r²SCAN gives TaFeCoGa (space group F-43m) a Ta 5d PDOS at EF (states/eV/Ta atom) of 0.22, a Fe 3d PDOS at EF (states/eV/Fe atom) of 0.34, a Co 3d PDOS at EF (states/eV/Co atom) of 0.34, a Ga 4s PDOS at EF (states/eV/Ga atom) of 0.008 and a Ga 4p PDOS at EF (states/eV/Ga atom) of 0.13. r²SCAN predicts that Al2RhSc (space group Pnma, orthorhombic) has a Sc 3d PDOS at EF (states/eV/Sc atom) of 0.54, a Rh 4d PDOS at EF (states/eV/Rh atom) of 0.24 and an Al 3p PDOS at EF (states/eV/Al atom) of 0.20. r²SCAN gives Y5PS4 (space group I4/m, tetragonal) an Y 4d PDOS at EF (states/eV/Y atom) of 0.71, a P 3p PDOS at EF (states/eV/P atom) of 0.093 and a S 3p PDOS at EF (states/eV/S atom) of 0.077. r²SCAN gives Zn2Hf8C3N3 (space group P-3m1, trigonal) a Hf 5d PDOS at EF (states/eV/Hf atom) of 0.42, a Zn 3d PDOS at EF (states/eV/Zn atom) of 0.022, a C 2p PDOS at EF (states/eV/C atom) of 0.064 and a N 2p PDOS at EF (states/eV/N atom) of 0.081. r²SCAN gives Pd3InAl (space group P21/m) a Pd 4d PDOS at EF (states/eV/Pd atom) of 0.17, an In 5s PDOS at EF (states/eV/In atom) of 0.088, an In 5p PDOS at EF (states/eV/In atom) of 0.34 and an Al 3p PDOS at EF (states/eV/Al atom) of 0.36. r2SCAN+rVV10 predicts that GaLa4Te2Se (space group P2/m, monoclinic) has a Se 4p PDOS at EF (states/eV/Se atom) of 0.040. r²SCAN predicts that Al2Ga2La (space group I4/mmm, tetragonal) has a La 5d PDOS at EF (states/eV/La atom) of 0.70, a La 4f PDOS at EF (states/eV/La atom) of 0.16, a Ga 4s PDOS at EF (states/eV/Ga atom) of 0.11, a Ga 4p PDOS at EF (states/eV/Ga atom) of 0.31 and an Al 3p PDOS at EF (states/eV/Al atom) of 0.16. r²SCAN predicts that Al2PtPdCa (space group P4/nmm, tetragonal) has a Ca 3d PDOS at EF (states/eV/Ca atom) of 0.37, a Pd 4d PDOS at EF (states/eV/Pd atom) of 0.28, a Pt 5d PDOS at EF (states/eV/Pt atom) of 0.20 and an Al 3p PDOS at EF (states/eV/Al atom) of 0.49.